Calculated properties

AuHf3N2 (space group P63/mmc); r²SCAN; Bader volume averaged over Au sites 25.2 Å³; Bader volume averaged over Hf sites 12.3 Å³; Bader volume averaged over N sites 12.2 Å³
triclinic C18H8Cl2F3N5O2 (space group P-1); r²SCAN+rVV10; Bader volume averaged over C sites 9.4 Å³; Bader volume averaged over H sites 6.1 Å³; Bader volume averaged over O sites 16.5 Å³; Bader volume averaged over N sites 13.9 Å³; Bader volume averaged over Cl sites 29.2 Å³; Bader volume averaged over F sites 15.1 Å³
rhombohedral Cs2RuTe3O12 (space group R-3m); r²SCAN; Bader volume averaged over Cs sites 33.2 Å³; Bader volume averaged over Ru sites 10.6 Å³; Bader volume averaged over Te sites 8.6 Å³; Bader volume averaged over O sites 13.5 Å³
tetragonal V5Mn3 (space group P4/mmm); r²SCAN; Bader volume averaged over V sites 11.5 Å³; Bader volume averaged over Mn sites 14.4 Å³
orthorhombic K3InAs2 (space group Ibam); r²SCAN+rVV10; Bader volume averaged over K sites 25.2 Å³; Bader volume averaged over In sites 22.6 Å³; Bader volume averaged over As sites 49.7 Å³
monoclinic Rb2ErInBr6 (space group P21/c); r²SCAN+rVV10; Bader volume averaged over Rb sites 29.0 Å³; Bader volume averaged over Er sites 15.1 Å³; Bader volume averaged over In sites 30.7 Å³; Bader volume averaged over Br sites 42.3 Å³
hexagonal ZrRhPt (space group P63/mmc); r²SCAN; Bader volume averaged over Zr sites 12.1 Å³; Bader volume averaged over Rh sites 17.7 Å³; Bader volume averaged over Pt sites 19.8 Å³
rhombohedral SrPt3Al9 (space group R32); r²SCAN; Bader volume averaged over Sr sites 17.2 Å³; Bader volume averaged over Pt sites 40.0 Å³; Bader volume averaged over Al sites 10.5 Å³